Simulation summary

We ran rev-vdW-DF2 on the surface reaction MoCl<sub>4</sub>(ads) + B(ads) → MoCl<sub>3</sub>(ads) + BCl(ads) on Mo(321) bearing 16.2 preadsorbed B per nm² (surface cell area 1.11 nm²) (remark: this method missed its lab check on clean surfaces' barriers; the search may have missed a lower arrangement of the layer; only an estimate, as no saddle converged) and found that its TS energy shift, covered minus clean surface, gas-referenced is 1.75 eV.

When the gas-phase dissociation TaCl3(OEt) → TaCl3 + OEt is calculated with CCSD(T)//ωB97X-D3(BJ) (remark: not checked against measurements; a ground state's spin is unsure; a structure keeps a stray imaginary mode), the bond dissociation energy D_0 is 4.55 eV.

We ran ωB97M-V/SMD//B3LYP-D4 with no outer waters on Ga(H<sub>2</sub>PO<sub>4</sub>)<sub>2</sub>(H<sub>2</sub>O)<sub>4</sub>+ + H<sub>2</sub>PO<sub>4</sub>- = Ga(H<sub>2</sub>PO<sub>4</sub>)<sub>3</sub>(H<sub>2</sub>O)<sub>3</sub> + H<sub>2</sub>O (aqueous) (ligand, in any protonation state: phosphate) (remark: this method missed its lab check; the method's mean absolute error on like measurements is 9.3 log units; a structure keeps a stray imaginary mode) and found that its log10 of the stability constant at 25 °C is 9.0 and its standard Gibbs energy of reaction (Δ<sub>r</sub>G°) at 25 °C is -51.6 kJ mol⁻¹.

We ran r²SCAN on PBEsol geometries on randomly placed Br atoms on Ir sites in iridium [Fm-3m] (concentration of 5.8 per 100 host sites) and found that its approximate Ir share of the projected DOS at the Fermi level is 98 % and its approximate Br share of the projected DOS at the Fermi level is 2 %.

When Me3SiNMe2 on the clean TaC(100) surface (molecularly adsorbed at 0.78 per nm²) is calculated with vdW-DF2 (remark: the same calculation in r2SCAN+rVV10 missed its lab check), the adsorption energy (negative if bound) is -0.75 eV.

We ran harmonic transition-state theory on optB88-vdW//rev-vdW-DF2 on Si<sub>3</sub>H<sub>8</sub>* → SiH<sub>3</sub>SiHSiH<sub>3</sub>* + H* on Ni/Si-terminated NiSi(111) with 1.9 Cp/nm² preadsorbed (surface cell area 1.54 nm²) (remark: the same calculation in rev-vdW-DF2 missed its lab check on clean surfaces' barriers; the saddle has no imaginary mode on a rigid slab; getting through the layer probably has a higher barrier) and found that its log10 of the forward rate constant in s⁻¹ at 200 °C is 9.6, its log10 of the forward rate constant in s⁻¹ at 300 °C is 9.9, its log10 of the forward rate constant in s⁻¹ at 400 °C is 10.2, its 300 °C reverse rate constant per site at unit coverages, log10(k/s⁻¹) is -1.7 and its log10 of the unblocked reaction probability per gas-surface encounter at 300 °C (no blocking by the layer) is -0.4.

We ran DD-RSH-CAM on zinc at the titanium position in rutile titanium dioxide [P4<sub>2</sub>/mnm] (remark: a further charge may be stable) and found that its q<sub>max</sub> (stable charge states) is 2 e and its lower limit of the stable charge states is -2 e.

When polar orthorhombic (Pca21) HfO2 with Ba on 3.12% of the cation sites and Mo on 3.12% of the cation sites (stress-free, one quasi-random Hf30BaMoO64 cell) is calculated with r²SCAN+rVV10, the one third of the trace of the static dielectric tensor at fixed strain is 23.6, the static k value along the long a-axis at fixed strain is 20.8, the strain-clamped static dielectric constant ε<sub>bb</sub> is 25.7 and the static dielectric constant along the polar c axis at fixed strain is 24.3.

We ran ωB97M-V/SMD//B3LYP-D4 on the aqueous cleavage of the Si-C bond of Si(OH)2F-CH3 (a cluster model of a low-k organosilicate) by NH2O⁻ (3 further explicit waters, etchant at 1 mol/L, an alternative to the lowest path found, associative path) (remark: this method missed its lab check) and found that its ΔG‡ at 25 °C (maximum rise in G from the reactants or any prior minimum) is 152.7 kJ mol⁻¹.

We ran r²SCAN with a full core hole on an O atom (neighbours Zn at 2.03 Å (which has 5 O), In at 2.11 Å (6 O), In at 2.12 Å (5 O), In at 2.34 Å (6 O)) in non-crystalline In–Ga–Zn oxide with [In]:[Ga]:[Zn] = 2:3:1 (undefected host, quenched structure no. 7, broadening width 1 eV, energies corrected to reproduce the experimental peak in ZnO) (remark: not checked against measurements; a learned potential made the glass) and found that its absolute height of the 1st of 3 peaks in the oxygen K-edge absorption spectrum is 1.08 Mb, its σ<sub>peak</sub> (O K-edge, 2nd of 3 peaks) is 0.90 Mb and its O K-edge absorption cross section at the 3rd of 3 peaks is 0.33 Mb.

When the removal of one surface atom as HfF4(g) on amine-functionalized monoclinic HfO<sub>2</sub>(001) with 3.8 NH<sub>2</sub>/nm² and 3.8 OH/nm², both in bridging sites, after HF adsorption at 5.7 molecules/nm² (1.05 nm² surface cell) is calculated with HSE06//r²SCAN+rVV10 (remark: not checked against measurements; a rebuilt layer, which a real surface needn't reach; an upper bound; the starting surface has a lower form), the energy required for removal at the least strongly held site found, any ligands being taken from the surface is 5.14 eV.

When a lanthanum–fluorine defect pair (La<sub>Zr</sub>–F<sub>O</sub>) in ordered Hf<sub>0.5</sub>Zr<sub>0.5</sub>O<sub>2</sub> [Pc] (polar orthorhombic phase, Hf and Zr in alternate (001) planes, charge -1, spin 1/2, on the O site with 1 Hf and 2 Zr at a mean 2.11 Å, about C1 symmetry, nucleus: Hf with 7 O at 2.04 to 2.25 Å, 3.48 Å from the atom with the most spin) is calculated with HSE06 (remark: this charge is never the stable one), the integrated spin magnetization in the atom's Voronoi volume is 0.008 electrons and the d contribution to the site's PAW-sphere spin magnetisation is 0.007 electrons.

We ran r²SCAN+rVV10 on the reaction SiH2Cl2 → SiH2Cl* + Cl* (dissociative adsorption) on bare Si(100) in the buckled-dimer p(2×2) phase (1.18 nm² supercell) and found that its zero-point correction to the barrier height measured from the adsorbed reactants is -0.01 eV, its zero-point vibrational energy (ZPVE) correction to the transition state energy with respect to the isolated reactants is 0.01 eV, its ΔE<sub>ZPE</sub> for reactant adsorption before reaction is 0.02 eV and its zero-point energy correction to ΔE<sub>rxn</sub> (separated reactants → product) is 0.02 eV.

When O vacancy in amorphous In–W–O with a cation ratio In:W of 14:1 (electron chemical potential at the CBM, ½O<sub>2</sub> as the reservoir) is calculated with HSE06 (relaxed in HSE06) (remark: a learned potential made the glass; not checked against measurements; single trapped electrons weren't searched, and may be lower in hybrids), the standard deviation of the defect formation energy across sites (q = +2) is 0.49 eV.

We ran RPBE on a 2-atom Al cluster on bare C54-TiSi<sub>2</sub>(001) (most favorable adsorption geometry found, cluster unreacted with the surface) (remark: the same calculation in r2SCAN+rVV10 missed its lab check; rests on an intact structure that is metastable against reacting with the surface; the thin slab distorts; the surface is metastable, as it has a lower form) and found that its average adatom–adatom binding energy per atom of the cluster, isolated-adatom reference (positive = attractive) is 0.32 eV and its reaction energy for cluster(N) → cluster(N−1) + isolated adatom, all adsorbed is 0.64 eV.

When dissolved Os in tungsten disilicide [I4/mmm] (Δμ<sub>i</sub> ≤ 0 and vacancy E<sub>f</sub> ≥ 0 as the only bounds on the rich limits, no limits from other compounds) is calculated with PBEsol on r²SCAN geometries (remark: the same calculation in r2SCAN missed its lab check; may not be converged with the cell's size; this route is in doubt), the W-rich equilibrium activation enthalpy of diffusion via V_W, with its most stable site as the zero of energy is 9.71 eV and the Q (V_W mechanism, equilibrium, Si-rich, from the most stable site) is 8.37 eV.

When the reaction WF6 → WF5* + F* (dissociative adsorption) on bare AlN(10-10) (0.93 nm² cell) is calculated with r²SCAN+rVV10 (remark: other bonds change too), the zero-point vibrational energy (ZPVE) correction to the reaction energy of the product relative to the separated reactants is 0.02 eV.

We ran rev-vdW-DF2 on SiH<sub>2</sub>CH<sub>3</sub> on the Co-precovered (20.5 atoms nm⁻²), Co/Si-terminated CoSi(100) surface (surface cell area 1.17 nm²) (remark: an adsorbed state may be short-lived) and found that its shortest Si-Co distance (adsorbate Si, surface Co) is 2.28 angstrom, its shortest H-Co distance (adsorbate H, surface Co) is 1.57 angstrom, its intra-adsorbate C–H bond length is 1.10 angstrom, its intra-adsorbate C–Si bond length is 1.88 angstrom and its longest Si-H bond length in the adsorbate is 1.78 angstrom.

We ran rev-vdW-DF2 on Ru(dmpd)2 adsorbed on Ru(10-11) (dmpd: 2,4-dimethylpentadienyl) (remark: this method missed its lab check on binding energies) and found that its free energy of adsorption with harmonic vibrational contributions at 200 °C and 10 Pa is -0.53 eV, its free energy of adsorption with harmonic vibrational contributions at 300 °C and 10 Pa is -0.25 eV and its free energy of adsorption with harmonic vibrational contributions at 400 °C and 10 Pa is 0.03 eV.

We ran r²SCAN+rVV10//rev-vdW-DF2 on the reaction Al(CH3CH(CH2)CH3)(EtCp)* → Al(CH3CH(CH2)CH3)* + (EtCp)* on Al-terminated NiAl(100) (remark: this method puts whole depositions too far uphill; an adsorbate's ring lies on the surface, and has nearly left its metal) and found that its reaction energy at infinite separation of the adsorbed species is -1.28 eV.

We ran HSE06 on beryllium at the aluminum position in corundum (alumina) (total magnetic moment 3 μB for q = +2 and 2 μB for q = +1) (remark: the spin is unsure) and found that its E(+2/+1) - E<sub>VBM</sub> is 0.39 eV and its E<sub>CBM</sub> - E(+2/+1) is 7.72 eV.

When the elementary step H<sub>2</sub>(ads) + Cl(ads) → HCl(ads) + H(ads) on Al/Rh-terminated RhAl(110) at a precoverage of 6.9 Cl nm⁻² (surface cell area 1.01 nm²) is calculated with harmonic transition-state theory on optB88-vdW//rev-vdW-DF2 (remark: the same calculation in rev-vdW-DF2 missed its lab check on clean surfaces' barriers; an adsorbed state may be short-lived), the 300 °C reverse rate constant per site at unit coverages, log10(k/s⁻¹) is 9.5.

We ran TASK on r²SCAN geometries on InGaZnO4 (R3m) with P on 11.1% of the In sites (1.4×10²¹ cm⁻³) (crystal with Ga and Zn in separate layers, periodic array of neutral dopants, at the undoped r2SCAN lattice, site symmetry m, no spin-orbit coupling) (remark: not checked against measurements; another form is close in energy, and other methods may prefer it) and found that its conduction electron group velocity as a fraction of the undoped band's at the filling level for one electron per dopant atom, corrected for folding by the dopant superlattice is 0.93, its spectral weight of the unfolded conduction band at the level corresponding to one electron per dopant is 87 %, its P-projected weight of the conduction band at the E<sub>F</sub> expected for one electron per dopant is 1.6 % and its projected weight of the undoped conduction band on the atom to be replaced, at the level one electron per dopant would reach is 2.8 %.

When the reactant complex of the gas-phase protolysis Al(C2H5)Cl2 + HCl → AlCl3 + C2H6 (singlet) is calculated with ωB97X-D3(BJ), the r(Al–C) of the scissile bond is 1.93 angstrom, the Al–C Mayer BO (bond cleaved in the reaction) is 1.07, the r(H–Cl) of the scissile bond is 1.29 angstrom, the H–Cl Mayer BO (bond cleaved in the reaction) is 0.93, the r_Al–Cl (bond formed during the reaction) is 2.58 angstrom and the Mayer bond order of the Al–Cl bond formed in the reaction is 0.35.